compound	symmetry	theory	result
Co2CuSi2	P4/mbm	MACE-MPA-0 (machine-learned potential)	formation enthalpy -0.38 eV/atom
Cd₃Zn₂Se₂Te₃	R3m, rhombohedral	r2SCAN+D3(BJ)	cell volume per atom 29.4 Å^3/atom
BeMgSnSiP4	I-4	DFT (PBEsol)	formation enthalpy -0.27 eV/atom
ScPdAgZn	F4̄3m, cubic	LAK	formation enthalpy -0.40 eV/atom